Crystal, Space group, System, measured, Method, Result
SrMgBi4O8, "Cm, no. 8", -, -, HSE06+D3, theoretical minimum direct energy gap 3.062 eV
Mg4La4N4SO3, Cm, "+4.5% biaxial strain in the (001) plane, other dimensions held", -, PBEsol0, theoretical minimum direct energy gap 2.646 eV
NaAg3HfTe4, "P-43m, no. 215", -, -, MVS, theoretical minimum direct energy gap 2.761 eV
Zn4SbP3Cl4, "Cm, no. 8", -, -, PBEsol0, theoretical minimum direct energy gap 2.035 eV
Ba5Bi2OSe, "P4/mmm, no. 123", -, -, HSE06, theoretical minimum direct energy gap 1.052 eV; median ħω of optical transitions 4.080 eV
GaAl2P3, Cc, -1% uniaxial strain along [100], -, HSE06, theoretical minimum direct energy gap 2.621 eV; harmonic mean of the directional hole effective masses 0.329 m₀; energy difference ΔE with respect to the unstrained lattice 0.932 meV/atom; axial stress under uniaxial loading (tensile positive) -1.379 GPa
rhombohedral lanthanum gallium oxide, -, under 4.5 GPa, "LaGaO3 (orthorhombic perovskite, Pnma) at ambient pressure: band gap 4.4 eV", SCAN0, theoretical minimum direct energy gap 7.108 eV
Sr3Sc2O6, "I4/mmm, no. 139", -, -, GW (G0W0 from r2SCAN), theoretical minimum direct energy gap 4.068 eV